Calculated properties

Sr2PdO3 (space group C2/c), temperature: 300 by Boltzmann equation in r2SCAN -> mean lattice thermal conductivity in r2SCAN at 300 K 2.07 W/(m K), lattice thermal conductivity in its worst direction at 300 K by the Boltzmann equation in r2SCAN 1.84 W/(m K), ratio of the best direction's lattice thermal conductivity to the worst's at 300 K by the Boltzmann equation in r2SCAN 1.25, mean width of the phonons, as a share of their frequency, at 300 K by the Boltzmann equation in r2SCAN 5.48 %, share of the lattice thermal conductivity that is tunnelling between modes at 300 K by the Boltzmann equation in r2SCAN 18.69 %
Cu4SnGe (space group Cmcm) by PBEsol -> density 8.69 g/cm³, energy above competing phases 19 meV/atom, states at Fermi level 0.34 per eV per atom
La3ScIn4 (space group P4/mmm) by r²SCAN -> calculated band gap 0.00 eV
MnAlSbO5 (space group Pbam), (201) surface by r2SCAN+U -> ionization potential 5.46 eV
Ba3(PO4)2 (space group R-3m) by r²SCAN -> formation energy -3.15 eV per atom [observed: formation enthalpy -998 kcal/mol, or -3.329 eV/atom (298 K)]
Ca3Zn2P4 (space group C2/m) by r²SCAN -> net magnetic moment 0.00 μB per atom
Tb2Rh4In3 (space group Cmce) by phonons alone in r2SCAN, at 300 K -> mean free path of electrons at 300 K in r2SCAN 4.3 nm
Ag2GeS3 (space group Cc) by PBEsol, with the gap widened to HSE06's -> electronic permittivity with the gap widened to HSE06's 7.1, static permittivity with the gap widened to HSE06's 10.7
Ti2VPd (space group Fm-3m) by r²SCAN -> shear modulus 53 GPa, Young's modulus 140 GPa
Cu2CdSnSe3S (space group Cm) by r²SCAN -> density 5.51 g/cm³, energy above competing phases 13 meV/atom, cohesive energy 3.30 eV/atom
ZnAl5 (space group P4/mmm) by r²SCAN -> ratio of the second-greatest to the greatest of the three principal plasma energies 1, share of sunlight that a flat surface absorbs 10 %, transmittance of daylight through a film 10 nm thick 7 %, plasmonic quality −ε1/ε2 at 633 nm 1.34, reflectance at 633 nm 86 %, contrast of the reflectance between polarisations at 633 nm 2 points
YBi3S6 (space group P21/m) by perturbation theory (r2SCAN) -> electronic permittivity, as AMSET was given it 9.6
cadmium indium selenide (space group P-3m1) by HSE06+D3 -> calculated band gap 0.48 eV [observed: CdIn2Se4 (α, P-42m): band gap 1.48 eV (indirect, optical absorption)]
(10-10)-oriented germanium nitride surface (space group P31c) by r²SCAN -> surface energy 2.32 J/m²
CdInSbTe (space group R3m), temperature: 300 by HSE06 -> lattice thermal conductivity along c at 300 K by the Boltzmann equation in HSE06 6.19 W/(m K)
3R-molybdenum disulfide (space group R3m) by r2SCAN+rVV10 -> net magnetic moment 0.00 μB per atom
thorium sesquiselenide (space group Pnma) by G₀W₀@r2SCAN -> lifetime of electrons at 2 eV by G0W0 2.7 fs, inelastic mean free path of electrons at 2 eV by G0W0 0.1 nm, inelastic mean free path of electrons at 5 eV by G0W0 0.3 nm, lifetime of holes at 2 eV by G0W0 4.2 fs, inelastic mean free path of holes at 2 eV by G0W0 1.21 nm
(100)-oriented Cd2SiS4 surface (space group I-42m) by r2SCAN+rVV10 -> surface energy 0.51 J/m²
(010)-oriented potassium ditungstate surface (space group P21/c) by r²SCAN -> surface energy 0.21 J/m²
Sr2VCl6 (space group P21/c) by r²SCAN -> shear modulus 14 GPa, Young's modulus 37 GPa
SrCaMnO4 (space group I4mm) by r2SCAN+U -> net magnetic moment 0.00 μB per atom
Cu2ZnSiTe2S2 (space group C2), temperature: 300, mass of: Te, mass: 32.1 by Boltzmann equation in r2SCAN, with Te's mass set to 32.1 -> mean lattice thermal conductivity at 300 K by the Boltzmann equation in r2SCAN, with one element's mass changed 6.30 W/(m K), lattice thermal conductivity in its best direction at 300 K by the Boltzmann equation in r2SCAN, with one element's mass changed 6.58 W/(m K), lattice thermal conductivity in its worst direction at 300 K by the Boltzmann equation in r2SCAN, with one element's mass changed 6.09 W/(m K), ratio of the best direction's lattice thermal conductivity to the worst's at 300 K by the Boltzmann equation in r2SCAN, with one element's mass changed 1.08, mean lattice thermal conductivity with one isotope of each element at 300 K by the Boltzmann equation in r2SCAN, with one element's mass changed 6.37 W/(m K), mean width of the phonons, as a share of their frequency, at 300 K by the Boltzmann equation in r2SCAN, with one element's mass changed 2.72 %
KGdThTe6 (space group Amm2) by r2SCAN+rVV10 -> calculated band gap 0.13 eV
Ba6ZrS8 (space group Fm-3m) by HSE06 -> formation energy -2.21 eV per atom
HfZr4N5 (space group R-3m) by r²SCAN -> formation energy -1.95 eV per atom
Sr3Au2 (space group R-3) by r²SCAN -> formation energy -0.70 eV per atom
Na5Ca2 (space group R-3m) by r²SCAN -> bulk modulus 10 GPa
YZr3N4 (space group Pm-3m) by r²SCAN -> shear modulus 160 GPa, Young's modulus 393 GPa
Hg8In (space group I4/mmm), (321) surface by r2SCAN+rVV10 (remark: perhaps lowered by a distortion) -> surface energy 0.49 J/m²
InSiO3 (space group P-31m) by a thermal average over PBEsol's bands (fitted to HSE06's) -> electrons' conductivity mass on HSE06's bands 0.364 mₑ
Y5SeS5 (space group C2/m) by r²SCAN -> density 4.40 g/cm³, energy above competing phases 33 meV/atom, cohesive energy 5.74 eV/atom, states at Fermi level 0.30 per eV per atom
CuHg2AlS4 (space group I-4) by r²SCAN -> share of the positive part of the expansion at 300 K that modes with a negative Grüneisen parameter cancel, by r2SCAN 12 %, mean linear thermal expansion at 300 K in the full quasi-harmonic approximation by r2SCAN 7.9 10⁻⁶/K